DFT results

| formula | symmetry | case | theory | remark | result |
|---|---|---|---|---|---|
| Cr₄Al₁₁ | P-1 | (100) surface, outermost layer half a layer of Al, subsurface Al and 2 Al | r²SCAN | - | outer atoms move out from slab middle (Al) -0.34 Å |
| orthorhombic Cu₂ZnGeS₄ | - | neutral V_Zn, Zn-rich | r²SCAN | - | defect formation energy 2.0 eV |
| Cu₂MgSiTe₄ | I-42m | P_Si | HSE | - | transition level above valence band (+1/0) 0.67 eV; transition level below conduction band (+1/0) 0.90 eV; transition level above valence band (0/-1) 1.12 eV; transition level below conduction band (0/-1) 0.44 eV |
| diamond cubic Si | Fd-3m | As on Si's site next to interstitial C | r²SCAN | at or just beyond a band edge in HSE06 | transition level above valence band (+2/+1) -0.26 eV |